{"compound": "tetragonal Cd₄Te₂SeS", "space_group": "I4̄", "system": "temperature: 300", "method": "Boltzmann equation in r2SCAN+rVV10", "average lattice thermal conductivity at room temperature (r2SCAN+rVV10) [W/(m·K)]": 3.68, "minimum over directions of the lattice thermal conductivity κl at room temperature from r2SCAN Boltzmann transport [W/(m·K)]": 3.68, "κph anisotropy ratio (max/min, 300 K, r2SCAN-BTE)": 1.00, "average relative linewidth ⟨Γ/ω⟩ at room temperature from the r2SCAN phonon Boltzmann equation [%]": 2.75, "off-diagonal share of the lattice thermal conductivity at room temperature from r2SCAN Boltzmann transport [%]": 2.55}
{"compound": "orthorhombic magnesium beryllium telluride (MgBe₂Te₃)", "space_group": "Cmc2₁", "system": "temperature: 300", "method": "Boltzmann equation in r2SCAN+rVV10", "average lattice thermal conductivity at room temperature (r2SCAN+rVV10) [W/(m·K)]": 16.69, "minimum over directions of the lattice thermal conductivity κl at room temperature from r2SCAN Boltzmann transport [W/(m·K)]": 15.28, "κph anisotropy ratio (max/min, 300 K, r2SCAN-BTE)": 1.17, "average relative linewidth ⟨Γ/ω⟩ at room temperature from the r2SCAN phonon Boltzmann equation [%]": 0.50, "off-diagonal share of the lattice thermal conductivity at room temperature from r2SCAN Boltzmann transport [%]": 0.00}
{"compound": "Zn3BeTe4", "space_group": "I-42m", "system": "temperature: 300", "method": "Boltzmann equation in r2SCAN+rVV10", "average lattice thermal conductivity at room temperature (r2SCAN+rVV10) [W/(m·K)]": 15.83, "minimum over directions of the lattice thermal conductivity κl at room temperature from r2SCAN Boltzmann transport [W/(m·K)]": 15.14, "κph anisotropy ratio (max/min, 300 K, r2SCAN-BTE)": 1.07, "average relative linewidth ⟨Γ/ω⟩ at room temperature from the r2SCAN phonon Boltzmann equation [%]": 0.70, "off-diagonal share of the lattice thermal conductivity at room temperature from r2SCAN Boltzmann transport [%]": 1.00}
{"compound": "orthorhombic CdAlSbTe", "space_group": "Pmn2₁", "system": "temperature: 300", "method": "Boltzmann equation in r2SCAN+rVV10", "average lattice thermal conductivity at room temperature (r2SCAN+rVV10) [W/(m·K)]": 5.24, "minimum over directions of the lattice thermal conductivity κl at room temperature from r2SCAN Boltzmann transport [W/(m·K)]": 4.07, "κph anisotropy ratio (max/min, 300 K, r2SCAN-BTE)": 1.61, "average relative linewidth ⟨Γ/ω⟩ at room temperature from the r2SCAN phonon Boltzmann equation [%]": 1.19, "off-diagonal share of the lattice thermal conductivity at room temperature from r2SCAN Boltzmann transport [%]": 1.11}